First-principles data

Formula	Space group	Theory	Remark	ΔE_f [eV per atom]
Cd3Mn3S2Se4	P-3m1, no. 164	PET-OMat-S (machine-learned potential)	not the ground state	-0.4
SnPS3	R-3, no. 148	r2SCAN+rVV10	-	-0.4
Na6OSI2	Fm-3m	DFT (PBEsol)	-	-1.3
PtZn2Cu	Cmmm	DFT-LDA	-	-0.3
K2CsI2Br	Immm	r2SCAN meta-GGA	-	-1.9
Cd3Zn3S2Te4	Cm, no. 8	AM05	doubtful: it includes the strain energy of another functional's geometry	-0.4
Ag2CdSnSeSTe2	Cm	HSE06 hybrid DFT	doubtful: it includes the strain energy of another functional's geometry	-0.4
CaAgGa3	I-4m2	HSE06 hybrid DFT	doubtful: it includes the strain energy of another functional's geometry	-0.4